Compound	Space group	System	Functional	Remark	Result
β-Si3N4(0001) with NH2 and NH coverages of 6.0 and 6.0 nm⁻²	-	band of the antisymmetric Si-N stretch of N bonded to Hf and three Si (mixed with the skeletal bend at Si bonded to four N; the higher in wavenumber of 2 such; 4 modes per cell) at the reacting site after the step N-Hf(NH2)(NMe2)2* + NH3 → N-Hf(NH2)2(NMe2)* + HNMe2 (earlier: Hf(NMe2)4 binds at N-H and loses NMe2 as HNMe2, then NH3 replaces the grafted group's NMe2 with NH2, releasing HNMe2), simulation cell of 1.5 nm²	rev-vdW-DF2	such values missed their lab check in r2SCAN+rVV10; the product may have lower forms	mean harmonic wavenumber weighted by IR intensity 929 cm^-1
zincblende gallium monophosphide	-	O–Mg defect pair (O_P–Mg_Ga), charge -1, Cs symmetry, local vibrational mode: the highest of 3, shared by the defect's O and Mg	HSE06 at r2SCAN's lattice	-	harmonic vibrational frequency (64-site supercell, single k-point) 491 cm^-1
zincblende gallium monoarsenide	F-43m, #216	N–Be defect pair (N_As–Be_Ga), charge -1, C3v symmetry, local vibrational mode: the 3rd highest of 4	HSE06 at r2SCAN's lattice	-	harmonic vibrational frequency (64-site supercell, single k-point) 388 cm^-1
wurtzite zinc monoxide	-	Si–Ag defect pair (Si_Zn–Ag_Zn), charge +1, C1 symmetry, local vibrational mode: the 3rd highest of 5	DFT-r2SCAN	its lab check passed, but had no case like this	harmonic wavenumber 818 cm^-1; harmonic vibrational frequency with silicon-30 substituted for the defect's silicon-28 atom 807 cm^-1; harmonic wavenumber after ¹⁶O → ¹⁸O isotopic substitution of one oxygen atom 1.67 Å from the defect's silicon 809 cm^-1
clean Ru(0001) surface	-	band of the umbrella of CH3 bonded to N (mixed with the antisymmetric deformation of CH3 bonded to N; 2 modes per cell) at the reacting site before the step NMe2* → MeN=CH2* + H* (earlier: NMe2 is adsorbed alone), simulation cell of 1.0 nm²	DFT-PBEsol	such values missed their lab check in r2SCAN+rVV10	mean harmonic wavenumber weighted by IR intensity 1386 cm^-1
amorphous InGaZnO4 surface model (OH coverage = 6.9 nm⁻²)	-	band of the torsion of CH3 bonded to C (2 modes per cell) at the reacting site before the step O-H* + O-SiH2(NHtBu)* → (O)2SiH2* + tBuNH2 (earlier: SiH2(NHtBu)2 binds at O-H and loses NHtBu as tBuNH2), simulation cell of 1.2 nm²	r2SCAN+rVV10	such values missed their lab check in r2SCAN+rVV10; one small patch, and a learned potential made the glass	mean harmonic wavenumber weighted by IR intensity 311 cm^-1; harmonic frequency ω of the deuterated analog (D for H) 226 cm^-1
clean Rh(111) surface	-	band of the rock of CH2 bonded to C and Rh (one mode per cell) at the reacting site after the step ZnEt2 → ZnEt* + Et*, simulation cell of 1.0 nm²	r2SCAN+rVV10	such values missed their lab check in r2SCAN+rVV10; the product may have lower forms	harmonic wavenumber 608 cm^-1; harmonic frequency ω of the deuterated analog (D for H) 455 cm^-1
otherwise H-covered Si(001)-2×1	-	band of the Si-C stretch of CH3 bonded to Si (one mode per cell) at the reacting site after the step SiH3CH3(g) → SiH3* + CH3* (at the two atoms of one dimer (bare Si and bare Si)), 2.4 nm² cell	r2SCAN+rVV10	the product may have lower forms	harmonic wavenumber 679 cm^-1; harmonic frequency ω of the deuterated analog (D for H) 633 cm^-1
amorphous Al2O3 surface model (OH coverage = 7.2 nm⁻²)	-	loss peak (mostly the O-H stretch of hydrogen-bonded OH bonded to two Al; the higher in wavenumber of 2 such) in the infrared difference spectrum (after less before, reacting groups only, field normal to the surface, 20 cm-1 line width) of the step O-H* + HfCl4 → O-HfCl3* + HCl, simulation cell of 1.1 nm²	r2SCAN+rVV10	such values missed their lab check in r2SCAN+rVV10; one small patch, and a learned potential made the glass; other bonds also changed, which the equation doesn't show; the product may have lower forms	harmonic wavenumber 3563 cm^-1
fluorinated rutile SnO2(110), with 4.7 terminal F and 4.7 bridging F per nm²	-	band of the symmetric Sn-F stretch of F bonded to two Sn (6 modes per cell), simulation cell of 1.3 nm²	rev-vdW-DF2	such values missed their lab check in r2SCAN+rVV10	mean harmonic wavenumber weighted by IR intensity 447 cm^-1
(101) surface of α-cristobalite SiO2 with 4.9 Q³ silanols/nm²	-	band of the antisymmetric Si-O stretch of O bonded to two Si (one mode per cell) at the reacting site before the step O-SiMe3* + Si2Cl6 → O-Si(SiCl3)Cl2* + SiMe3Cl (earlier: SiMe3(NMe2) binds at O-H and loses NMe2 as HNMe2; SiCl3 = trichlorosilyl), simulation cell of 1.6 nm²	DFT-PBEsol	such values missed their lab check in r2SCAN+rVV10	harmonic wavenumber 1056 cm^-1
zincblende zinc telluride	-	N–Al defect pair (N_Te–Al_Zn), charge 0, C3v symmetry, local vibrational mode: the 3rd highest of 4 found about its light atoms	PBEsol at r2SCAN's lattice	further local modes may be missing	harmonic vibrational frequency (64-site supercell, single k-point) 288 cm^-1
A-lanthanum sesquioxide	-	Y–Al defect pair (Y_La–Al_La), charge 0, C1 but nearly Cs symmetry, local vibrational mode: the 3rd highest of 4	PBEsol at r2SCAN's lattice	its lab check passed, but had no case like this	harmonic wavenumber 630 cm^-1
aminated monoclinic HfO2(001), with 3.8 bridging NH2 and 3.8 bridging OH per nm²	-	band of the antisymmetric deformation of CH3 bonded to Si (6 modes per cell) at the reacting site after the step N-H* + SiMe3(NMe2) → N-SiMe3* + HNMe2, 1.1 nm² cell	rev-vdW-DF2	such values missed their lab check in r2SCAN+rVV10; the product may have lower forms	mean harmonic wavenumber weighted by IR intensity 1418 cm^-1
bixbyite diindium trioxide	Ia-3, #206	Mo–Al defect pair (Mo_In–Al_In), charge +3, C1 symmetry, local vibrational mode: the 3rd highest of 3 found about its light atoms, mostly of atoms other than the defect's Al, in a phonon gap	HSE06 at r2SCAN's lattice	its lab check passed, but had no case like this; the structure may be metastable in r2SCAN; further local modes may be missing; may lie within the host's longitudinal optical band	harmonic wavenumber 268 cm^-1
argutite (germanium(IV) oxide)	-	N–Al defect pair (N_O–Al_Ge), charge +4, C1 symmetry, local vibrational mode: the highest of 4 found about its light atoms	PBEsol at r2SCAN's lattice	its lab check passed, but had no case like this; the defect has a further local mode, which wasn't calculated; further local modes may be missing	harmonic wavenumber 1224 cm^-1